Within r2SCAN+rVV10, the reaction SiHCl3(g) → SiHCl2* + Cl* (dissociative adsorption; the two halves go to the two atoms of one dimer) at whichever two nearby dimer atoms give the lowest path (bare Si and bare Si) on clean Si(001)-(2×1) under +3.0% biaxial strain (slab model with a 2.51 nm² lateral cell) is found to have a zero-point correction to the activation barrier (from the adsorbed state) of -0.01 eV, a zero-point correction to the transition-state energy (relative to the separated reactants) of 0.00 eV, a zero-point correction to the adsorption energy before reaction of 0.01 eV and a zero-point correction to the reaction energy (from the separated reactants to the product) of 0.03 eV. Within r2SCAN+rVV10, the reaction O-H* + SiH2(NEt2)2 → O-SiH2(NEt2)* + HNEt2 (first ligand exchange) on OH-terminated amorphous SiO₂ (4.1 OH/nm²) (slab model with a 1.45 nm² lateral cell) (remark: one patch of a glass that a learned potential made) is found to have a zero-point correction to the activation barrier (from the adsorbed state) of -0.06 eV, a zero-point correction to the transition-state energy (relative to the separated reactants) of -0.07 eV, a zero-point correction to the adsorption energy before reaction of -0.01 eV and a zero-point correction to the reaction energy (from the separated reactants to the separated products) of 0.02 eV.